Ni₆SnSi (P4/mmm)
functional: r2SCAN
remark: the magnetic order is undecided
net magnetic moment: 0.04 μB/atom

Pr₂Pt₃Ga₅ (Ibam)
functional: r2SCAN
remark: 4f moments left out
net magnetic moment: 0.00 μB/atom

TbCoGa4Ge (P4/mmm)
functional: r2SCAN
remark: 4f moments left out
net magnetic moment: 0.00 μB/atom

CsNd₂CuSe₄ (Cmcm)
functional: r2SCAN
remark: 4f moments left out
net magnetic moment: 0.00 μB/atom

Y₂Te₅O₁₃ (P1̄)
functional: HSE06
net magnetic moment: 0.00 μB/atom

NaSn₂ (C2/m)
functional: r2SCAN
net magnetic moment: 0.00 μB/atom

Fe₃Zn₂ (I4/mmm)
functional: r2SCAN
net magnetic moment: 0.00 μB/atom

ScHf (P6̄m2)
functional: r2SCAN
remark: the magnetic order is undecided
net magnetic moment: 0.11 μB/atom

AlS (P63/mmc)
functional: r2SCAN
net magnetic moment: 0.00 μB/atom

CuPt-ordered GaAlAs₂
functional: PBEsol
net magnetic moment: 0.00 μB/atom

yttrium metaborate (YB₃O₆) (Ibam)
functional: r2SCAN
net magnetic moment: 0.00 μB/atom

V₅Si₄ (Pnma)
functional: r2SCAN
remark: the magnetic order is undecided
net magnetic moment: 0.16 μB/atom

SrRhSb (Pnma)
functional: r2SCAN+rVV10
net magnetic moment: 0.00 μB/atom

ScV₂O₄ (I4₁/amd)
functional: r2SCAN
net magnetic moment: 0.00 μB/atom

S (P3221)
functional: r2SCAN+rVV10
net magnetic moment: 0.00 μB/atom

MnSn8Ge7F48 (Fmmm)
functional: r2SCAN0
remark: the magnetic order is undecided
net magnetic moment: 0.05 μB/atom

Zr₅Fe₄As₄ (R3m)
functional: r2SCAN
net magnetic moment: 0.00 μB/atom

BiFe(BO₃)₂ (R3̄)
functional: r2SCAN+U
net magnetic moment: 0.00 μB/atom

L21 Ni₂TaAl
functional: r2SCAN
net magnetic moment: 0.00 μB/atom

La₃Au₉In₂ (Immm)
functional: r2SCAN
net magnetic moment: 0.00 μB/atom

D019 Fe3Ga (P63/mmc)
functional: r2SCAN
net magnetic moment: 1.84 μB/atom

La₁₇Bi₆InO₃₆ (P1)
functional: r2SCANh
net magnetic moment: 0.00 μB/atom

black dioptase (CuSiO3) (R-3)
functional: r2SCAN+U
net magnetic moment: 0.00 μB/atom

Ti₅NbFe₄ (P4/mmm)
functional: r2SCAN
net magnetic moment: 0.00 μB/atom

La₃₅LuMo₆O₇₂ (P1)
functional: r2SCAN
net magnetic moment: 0.00 μB/atom

WCd₇Zn₈Sn₁₆Sb₃₂ (P4̄)
functional: r2SCANh
net magnetic moment: 0.00 μB/atom

NdIrGe (Pnma)
functional: r2SCAN
remark: 4f moments left out
net magnetic moment: 0.00 μB/atom

Zr₂Tc₃Si₄ (C2/c)
functional: r2SCAN
remark: the magnetic order is undecided
net magnetic moment: 0.00 μB/atom

Sr2MnGaO5 (Ima2)
functional: r2SCAN
net magnetic moment: 0.00 μB/atom

Ca₃Ru₄Ga₄ (I4̄3m)
functional: r2SCAN
net magnetic moment: 0.00 μB/atom

MgZrPt6 (P4/mmm)
functional: r2SCAN
net magnetic moment: 0.00 μB/atom

PdP₄F₁₂ (I4̄3m)
functional: r2SCAN+rVV10
net magnetic moment: 0.00 μB/atom